Calculated properties

Y8AsTe3S3 (R-3m) by r²SCAN+rVV10 → Te 5s-band center vs. E_F (occupied states) -12.56 eV, Te 5p orbital occupancy per atom 4.5, Te 5p-band center vs. E_F (occupied states) -4.15 eV, S 3p orbital occupancy per atom 4.6, S 3p-band center vs. E_F (occupied states) -5.58 eV
Li2AcPO (Cmcm) by r²SCAN → O 2p orbital occupancy per atom 4.9, barycentre of the filled part of the O 2p band referenced to the valence band edge E_v -3.93 eV
LiRa2IO6 (Fm-3m) by r²SCAN → mean Li Bader volume 3.7 Å³, mean Ra Bader volume 25.0 Å³, mean I Bader volume 8.3 Å³, mean O Bader volume 14.2 Å³
ZrFe3 (P63/mmc) by r²SCAN → magnetic polarization J 1.23 T, spin polarization of the density of states at the Fermi level -3 %
FeAgGa (P4/nmm) by r²SCAN → shear modulus of elasticity 46.1 GPa, E-modulus 122 GPa, Poisson coefficient 0.33, mass density 8.91 g cm⁻³, incompressibility K 118 GPa, universal anisotropy index A^U 0.91
Ti2Bi (I4/mmm) by r²SCAN → titanium 3d density of states at the Fermi energy per eV per titanium atom 0.81, bismuth 6s density of states at the Fermi energy per eV per bismuth atom 0.018, bismuth 6p density of states at the Fermi energy per eV per bismuth atom 0.042
C11H17N5O (P-1) by r²SCAN+rVV10 shifted to the HSE06 gap → refractive index n (λ → ∞) 1.64, ε_∞ 2.70, real part of the complex refractive index at 589 nm 1.66, Δn(λ → ∞) 0.098, 589 nm birefringence 0.104, V-number 56
CuPtTe4 (P2/m) by r²SCAN+rVV10 → imaginary part of the interband dielectric function at 3 eV 9.0, imaginary part of the interband dielectric function at 5 eV 7.9
Sr2YMn2GaO7 (Ima2) by r²SCAN+U shifted to the HSE06 gap → computed energy difference ΔE (absorption onset minus band gap) 1.39 eV, energy at which direct absorption first reaches 10 per micrometre 4.79 eV, α_direct at λ = 589 nm 0.00 per μm, maximum theoretical PV efficiency for a 0.5-micrometer-thick absorber (direct absorption only) 2.6 %
Ba2RhPtGa6 (R-3m) by r²SCAN → NN Rh–Ga separation 2.44 Å, NN Pt–Ga separation 2.57 Å, NN Ba–Ga separation 3.51 Å
Li2AgLaCl6 (R3) by r²SCAN → NN Li–Cl separation 2.49 Å, NN Ag–Cl separation 2.67 Å, NN La–Cl separation 2.77 Å
Rb2MoF7 (Pmn21) by r²SCAN+U → hole eff. mass (c direction) 12 m0, hole mass along the a-axis 19 m0
AuIn3Sn (C2/m) by r²SCAN → lightness in the CIE L*a*b* color space 91, a* coordinate in CIELAB color space 0.00, color parameter b* 0.00, chroma C* 1
Ni4IrPd (P4/mmm) by r²SCAN → mean Ni Bader volume 10.6 Å³, mean Ir Bader volume 15.3 Å³, mean Pd Bader volume 14.5 Å³
K2Cr2GeS6 (C2/m) by r²SCAN shifted to the HSE06 gap → computed energy difference ΔE (absorption onset minus band gap) 0.24 eV, energy at which direct absorption first reaches 10 per micrometre 2.74 eV, α_direct at λ = 589 nm 0.00 per μm, maximum theoretical PV efficiency for a 0.5-micrometer-thick absorber (direct absorption only) 12.3 %
Cu2PtBr6 (R-3) by HSE06 → computed smallest valence-to-conduction band separation at the same k-point 1.88 eV, computed band-gap energy (incl. SOC) 1.59 eV, computed E_g^dir (with SOC) 1.88 eV
Ni3Ge2O5(OH)4 (P31m) by r²SCAN+U+rVV10 → volume per atom 10.2 Å3/atom
ordered Hg0.5Cd0.5Te (Cm) by r²SCAN+rVV10 → mean Bader charge on mercury atoms 0.19 e, mean Bader charge on cadmium atoms 0.60 e, mean Bader charge on tellurium atoms -0.39 e
NiPt2Zn (Pmmm) by r²SCAN → magnetization M 0.00 Bohr magnetons per atom
TlCdGeBr5 (C2/c) by r²SCAN+rVV10 → mean Tl Bader volume 33.4 Å³, mean Cd Bader volume 21.3 Å³, mean Ge Bader volume 17.8 Å³, mean Br Bader volume 38.1 Å³
CsAuSiSe3 (C2/m) by r²SCAN+rVV10 → formation energy -0.76 eV per atom
La10Sn4O3 (I4/mmm) by r²SCAN (remark: metallic, and in good metals electrons carry most of the heat) → electronic thermal conductivity LσT at 300 K (Wiedemann–Franz) 8.7 W/m-K, B/G ratio 2.14, speed of sound (longitudinal) 4.05 km s⁻¹, speed of sound (transverse waves) 2.17 km s⁻¹, mean sound speed 2.42 km s⁻¹, T_D 239 K, minimum lattice thermal conductivity κ_min 0.51 W/m-K
NH4PH2Se2 (Cmme) by r²SCAN+rVV10 → m_e* (DOS) 1.4 m0, electron effective density of states (Nc) at 300 K 4e+19 cm^-3, E_CB2 − E_CB1 0.77 eV, m_h* 0.57 m0, valence-band density-of-states effective mass 1.2 m0, VB effective density of states at 300 K 3.3e+19 cm^-3
Ag8Sb5As3S16 (P1) by r²SCAN → shear modulus of elasticity 19.0 GPa, E-modulus 49.4 GPa, Poisson coefficient 0.30, mass density 5.21 g cm⁻³, incompressibility K 40.1 GPa, universal anisotropy index A^U 0.26